Hf2Si (I4/mcm), (001) surface | r2SCAN meta-GGA | surface energy 2.4 J/m²
InAl2N3 (Cmc21), (110) surface | r2SCAN meta-GGA | surface energy 2.0 J/m²
stannite CuZn2GaSe4 (No. 121), (1 0 1) slab | r2SCAN meta-GGA | surface energy 0.5 J/m²
CsI2F (No. 123), (1 0 2) slab | r2SCAN+rVV10 | surface energy 0.2 J/m²